Computed values

According to GLLB-SC, the 2H-CSi(11-20) surface (P6_3mc, No. 186) (film thickness: 6.2 Å, termination: H) has a calculated smallest direct gap of 5.411 eV. Measurements on bulk CSi (3C, F-43m) find a smallest direct gap of 6.0 eV (298 K).
At the SevenNet-l3i5 (machine-learned potential) level, InGa5AsP2Sb3 (Cm) shows an energy of formation of -0.23 eV per atom.